{"formula": "the reaction MoCl4* → MoCl3* + Cl* on Si-terminated Mo3Si(110) precovered with 7.4 CH3 per nm²", "case": "1.35 nm² cell", "xc": "RPBE//rev-vdW-DF2", "remark": "the layer has a lower arrangement that the search missed; the layer rearranges into a higher form than its reference, and a lower one may exist; the reactant is unbound in this method, so this means little", "activation energy (Ea) relative to the adsorbed reactant state [eV]": 3.83}
{"formula": "surface reaction NH(ads) → H(ads) + N(ads) on Al/Ru-terminated RuAl(110)", "xc": "RPBE//rev-vdW-DF2", "activation energy (Ea) relative to the adsorbed reactant state [eV]": 1.24}
{"formula": "the reaction (CH3)3CN* → CH3C(CH2)(CH3)N* + H* on Si-terminated tetragonal MoSi2(112) precovered with 7.3 N per nm²", "case": "1.24 nm² cell", "xc": "r²SCAN+rVV10//rev-vdW-DF2", "remark": "the same calculation in rev-vdW-DF2 missed its lab check on clean surfaces' barriers; the surface itself rearranges; an adsorbed state may be short-lived; the layer has a lower arrangement that the search missed; may include a further rebuilding of the surface", "activation energy (Ea) relative to the adsorbed reactant state [eV]": 1.77}
{"formula": "the reaction HBr* → Br* + H* on Al/Sc-terminated Al3Sc(111) precovered with 8.6 Br per nm²", "case": "1.16 nm² cell", "xc": "r²SCAN+rVV10//rev-vdW-DF2", "remark": "the same calculation in rev-vdW-DF2 missed its lab check on clean surfaces' barriers; the barrier may be too low, as DFT didn't follow the whole path", "activation energy (Ea) relative to the adsorbed reactant state [eV]": 0.68, "Ea,rev (from separately adsorbed products) [eV]": 1.44, "transition-state energy relative to the gas-phase reactant [eV]": 0.45}